DFT results

According to PBEsol on rescaled r²SCAN geometries, He trapped at a vacancy of N in Ta2N in P-31m, No. 162 (energetically most favorable N site, He adjacent to 3 Ta) (remark: not checked against measurements) has an interstitial He–vacancy binding energy without zero-point correction (positive = attractive) of 1.17 eV and a He–vacancy binding energy (relative to interstitial He, positive for attraction, with r2SCAN ZPE correction) of 1.16 eV. According to rev-vdW-DF2, the reaction Co(EtCp)2* → Co(EtCp)* + (EtCp)* on Si-terminated CoSi2(111) precovered with 2.7 N(CH3)2 per nm² (slab cell with a surface area of 1.49 nm²) (remark: this method missed its lab check on clean surfaces' barriers) has an activation barrier relative to the adsorbed reactant of 2.51 eV and a transition-state energy relative to the gas-phase reactant of 1.13 eV. According to detailed balance with unit sticking on r²SCAN+rVV10//rev-vdW-DF2, AlBrCl2* on Al-terminated D0₂₃ (tI16) ZrAl3(110) (remark: the same calculation in rev-vdW-DF2 missed its lab check on binding energies) has a log10(k_des/s⁻¹) at 200 °C of -7.2, a log10(k_des/s⁻¹) at 300 °C of -3.0 and a log10(k_des/s⁻¹) at 400 °C of -0.1. At the rev-vdW-DF2 level, the reaction Al(dmap)I* → AlI* + dmap* on Al/Cu-terminated θ-CuAl2(101) (dmap: 1-dimethylamino-2-propoxide) (remark: this method missed its lab check) shows an activation barrier relative to the adsorbed reactant of 1.46 eV. At the LAK ΔSCF on r²SCAN geometries level, a C atom (bonded to 6 Ti at 2.08 to 2.13 Å; 3.0 Å from the defect's centre; 2.0 Å into the electrode from the electrode's outer plane) at interstitial O (4.0 Å into the electrode from the electrode's outer plane) in a stack of Ti3AlC(001)/a-HfO2/Ti3AlC(001) MIM structure (remark: atoms' shifts narrowly missed their lab check; one small model of the interface; the stack's own moments are left out) shows a C 1s XPS peak position in binding energy (EF = 0, calibrated to one measured peak) of 282.17 eV and a C 1s CLS vs. the average BE in the defect-free electrode interior of 0.06 eV. According to HSE06 on r²SCAN geometries, the recoil ejection of Si from the surface of α-cristobalite SiO2(101) with 4.9 F per nm², then modified (O replaced by 2 F: 0.6 per nm²) (kick along the outward normal to the Si atom and not to its ligands, which has 2 Si-O and 2 Si-F bonds to the surface or its ligands and lies 1.00 Å below the highest atom, 1.63 nm² cell at 0 K) (remark: not checked against measurements) has a neutral Si removal energy at frozen geometry of 22.75 eV. At the PBEsol on r²SCAN geometries level, dissolved Au in ZrC in Fm-3m (rich limits set by the pure elements or spontaneous vacancies, ignoring other compounds) (remark: the same calculation in r2SCAN missed its lab check; this route is in doubt) shows an equilibrium Ea for Zr-vacancy-assisted diffusion from the ground-state site, Zr-rich of 12.44 eV and an activation energy for Zr-vacancy-mediated diffusion at equilibrium under C-rich conditions, referenced to the most stable site of 9.54 eV. According to DFT (PBEsol), Ir/Pd(111) (single adatom, B step, triangular microfacet) (remark: the adatom is metastable, as it's lower once it enters or rearranges the surface) has a closest Pd contact distance at the base of the step of 2.50 Å, a q_Bader at the step foot of -0.01 e and a magnitude of the Hirshfeld spin moment at the step's foot of 1.08 μ_B. At the r²SCAN+rVV10 level, the reaction SiH2Br2(g) → SiH2Br* + Br* (dissociative adsorption) at two bonded surface atoms (bare Ge and bare Ge) on H/Ge(110) surface, H-covered everywhere but the reaction site (in-plane supercell area 1.36 nm²) (remark: this method missed its lab check on barriers) shows a barrier height referenced to the adsorbed state of 0.25 eV, a transition-state energy relative to the separated reactants of -0.19 eV, a reverse activation barrier Ea(rev) of 1.65 eV and an overall reaction barrier, maximum energy rise from any state to a subsequent state of 0.25 eV. According to DFT (PBEsol), interstitial Al in PdAl in P213 (remark: the same calculation in r2SCAN missed its lab check on diffusion in compounds; its lowest form is Al on Pd's site plus Pd interstitial) has a saddle-point energy relative to the unreconstructed defect of 0.11 eV. According to HSE06 hybrid DFT, the Ca_Ga–Li_Ga pair in wurtzite GaN (charge -2, spin 1/2, about Cs symmetry, nucleus: N with 2 Ga at 1.90 Å, 1 Li at 2.07 Å and 1 Ca at 2.19 Å, with the most spin) has a ¹⁴N isotropic hyperfine coupling constant of 28.4 MHz, a nitrogen-14 anisotropic hyperfine parameter (A∥ − a)/2 of 37.8 MHz, an e²Qq/h (¹⁴N) of 4.94 MHz, an electric field gradient asymmetry parameter of 0.60, a Voronoi spin population of the atom of 0.822 electrons and an integrated s spin density inside the atomic PAW sphere of 0.020 electrons. At the r2SCAN meta-GGA level, a free-standing 0.66 nm thick (001) film of Al3Hf in I4/mmm (D022 structure, 3 atomic layers, both faces Al-terminated) (remark: not checked against measurements) shows an energy per atom relative to the bulk crystal at 0 K (excess atoms referenced to Al metal) of 0.422 eV/atom and a nominal-area surface energy γ (0 K, excess atoms at the chemical potential of bulk Al metal) of 1.32 J m-2. According to harmonic transition-state theory on RPBE//rev-vdW-DF2, the reaction SiH3N(CH3)2* → SiH2N(CH3)2* + H* on Si-terminated tetragonal MoSi2(112) precovered with 8.1 CO per nm² (slab cell with a surface area of 1.24 nm²) (remark: the layer has a lower arrangement that the search missed; the surface itself rearranges; counts from the reactant's rearranged layer; the top may be too high, as its layer is in a higher form than the reactant's; may include a further rebuilding of the surface; only an estimate, as no saddle converged; may be too fast, as any rise to the separated fragments isn't counted) has a common logarithm of the reaction probability per surface collision from the gas phase at 300 °C, layer blocking not included of -15.5. At the ωB97M-V/SMD//B3LYP-D4 level, NH3 attack on an Al(OH)2(H2O)-NHAl(OH)2(H2O) cluster representing AlN with Al–N bond rupture in aqueous medium (pathway with the entering group first bound to the metal, at 1 M etchant with 3 more explicit waters) (remark: this method missed its lab check; includes the metal's uptake of water; the metal may hold too few waters; forms with a further bridge, which can be much lower, were left out) shows an electronic energy of the second transition state (Al–N bond breaking) with respect to the isolated reactants of -42.6 kJ/mol and a ΔE_elec of the product complex vs. separated reactants of -144.4 kJ/mol. According to HSE06 hybrid DFT, a Cu_In center in zinc-blende InP (spin magnetic moments of 2 and 1 μB in charge states 0 and -1, respectively) (remark: such values missed their lab check) has a ħΩ (charge 0, 0/-1 configuration coordinate) of 12 meV, a lattice relaxation energy in charge state -1, starting from the relaxed structure of charge state 0 of 0.10 eV, a Huang–Rhys factor in charge state -1, starting from the geometry of charge state 0 of 6.7, a ħΩ (charge -1, 0/-1 configuration coordinate) of 13 meV and a PL FWHM (0 K, electron capture, initial charge 0) of 0.11 eV. At the HSE06 hybrid DFT level, the Hf_Al–Zn_Al pair in alpha-Al2O3 (charge +1, spin 1/2, about C1 symmetry, nucleus: O with 2 Al at 1.86 to 1.88 Å, 1 Hf at 2.09 Å and 1 Zn at 2.12 Å, 3.99 Å from the atom with the most spin) (remark: HSE06, which gave the structure, may spread the hole too far) shows a p-projected spin magnetization within the atom's PAW sphere of 0.093 electrons. At the r²SCAN+rVV10 level, NaCl-type GaN with 37.5% Zn and 12.5% W substitution on the cation sublattice (σ = 0, single SQS configuration, Ga24Zn18W6N48) shows a crystal volume per cation-sublattice site of 20.57 Å3. According to DD-r²SCAN, Nb on Hf's site next to Y on Hf's site in monoclinic HfO2 in P21/c (in its lowest form at each charge) (remark: its two charges lie on unlike sites or axes; not checked against measurements) has a (0/-1) thermodynamic transition level above the valence band edge of 4.42 eV, a pressure dependence of the (0/-1) level above EV, d(ET − EV)/dP of 20 meV/GPa and a linear pressure coefficient of E_CBM − ε(0/-1) of -12 meV/GPa. According to rev-vdW-DF2//r²SCAN+rVV10, the removal of one surface atom as SiH(g) on (100) surface of Si0.5Ge0.5, reconstructed p(2×2) with buckled dimers and initially bare, after adsorbing 6.5 H per square nanometre (1.23 nm² slab cell) (remark: not checked against measurements; an upper bound; one random arrangement of the alloy) has a removal energy of the most easily removed site found, with surface species providing any ligands of 5.71 eV. At the RPBE on rescaled r²SCAN geometries level, B trapped at a vacancy of Ti in TiAlN2 in I41/amd (B next to 3 N, one Al atom moved from its own site to a site of Ti, including the vacancy's formation, B taken from α-rhombohedral B, removed Ti referred to the pure element) (remark: not checked against measurements) shows a solution energy E_sol excluding zero-point energy of 3.55 eV. At the PBEsol ΔSCF on r²SCAN+rVV10 geometries level, a surface Al atom (bonded to 9 Al, and to Si of the adsorbate; 0.2 Å above the adsorbate-free surface's top heavy atom) beside intact adsorbed SiHCl3 on pristine Al(111) (adsorbed at an areal density of 0.91/nm²) (remark: its lab check passed, but had no case like this; partly dissociated, with a bond stretched by over 18%; at best metastable, as a reacted form is lower) shows an Al 2p3/2 core-level binding energy (CLBE, Fermi-level reference, aligned to one measured peak) of 72.64 eV and a ΔBE(Al 2p3/2) vs. the substrate peak of 0.00 eV. According to r²SCAN on HSE06 geometries, an Os_Zr center in monoclinic ZrO2 in P21/c, No. 14 (charge +3, spin 1/2, about C1 symmetry, nucleus: O with 1 Os at 1.94 Å and 3 Zr at 2.28 to 2.49 Å, 1.94 Å from the atom with the most spin) (remark: in a test radical the isotropic part was over 25% off the all-electron value) has an isotropic hyperfine interaction with the oxygen-17 nucleus of -11.1 MHz and an axial component of the ¹⁷O hyperfine tensor, (A∥ − A_iso)/2 of -15.5 MHz. At the LDA on r²SCAN+rVV10 geometries level, a free-standing (111) slab of polar orthorhombic (Pca21) ZrO2 with 6 cation layers (1×2 slab, polar c axis, OH⁻ and H⁺ adsorbed on the positive and negative faces respectively (2 each), 2 Al-for-Zr substitution and 1 O vacancy, counts per 92 Å² cell, dopants mid-slab) (remark: not checked against measurements; sensitive to the arrangement of H; its sign can depend on which middle layer the dopants took) shows a change in E_vac(positive polar face) − E_vac(negative polar face) due to doping of 0.13 eV. According to ωB97M-V/C-PCM//B3LYP-D4, the aqueous cleavage of the In-O bond of In(OH)2(H2O)-OZn(OH)(H2O)2 (a cluster model of an oxide of In, Ga, Zn or Sn, such as IGZO or ITO) by HF with H3O⁺ (with 3 extra waters treated explicitly, 1 mol L⁻¹ preassembled etchant, metal first coordinates the incoming group) (remark: this method missed its lab check; includes the metal's uptake of water; the metal may hold too few waters; forms with a further bridge, which can be much lower, were left out) has a free energy of the In–F bond-forming transition state TS1 relative to the isolated reactants at 25 °C of -108.1 kJ/mol, a Gibbs energy with respect to the infinitely separated reactants of the intermediate with the bond intact and a new group other than water coordinated to the metal at 25 °C of -158.3 kJ/mol, a free-energy change from the separated reactants to the second transition state (In–O bond scission accompanied by hydrogen transfer) at 25 °C of -104.6 kJ/mol and a relative Gibbs energy of the post-reaction complex (25 °C, separated reactants as zero) of -136.1 kJ/mol.